r²SCAN+rVV10 predicts that one Ir atom on free-standing pristine monolayer 1H-MoS2, at 2% biaxial tension (at the transition state for passing through) has a vertical distance from the sheet midplane of 0.94 Å, a Bader effective charge of Ir, positive for electron loss of 0.07 e, an atomic moment of iridium by Hirshfeld analysis of 0.14 μ_B, a total magnetic moment of 1 μ_B, a shortest Ir-S distance of 2.25 Å and a shortest Ir-Mo distance of 2.48 Å.
transition-state theory on HSE06-D3(BJ)//r²SCAN+rVV10 predicts that the reaction pyridine → C5H5N(H)* (in which the surface's O-H bond parts, with what it took from the surface in brackets) on amorphous WO3 with 4.1 OH per nm² (a model of tungsten's native oxide) (1.46 nm² cell, gas at 10 Pa) (remark: r2SCAN+rVV10 missed its lab check on sticking probabilities; no saddle was found; one patch of a glass that a learned potential made; the product can fall back, so it assumes a further step that takes 1 s) has a log10 of the site-normalised net rate (s⁻¹) at 150 °C, parallel reactions not considered of 3.4, a log10 of the site-normalised net rate (s⁻¹) at 250 °C, parallel reactions not considered of 0.4, a log10 of the site-normalised net rate (s⁻¹) at 350 °C, parallel reactions not considered of -1.6 and a log10 of the site-normalised net rate (s⁻¹) at 450 °C, parallel reactions not considered of -3.1.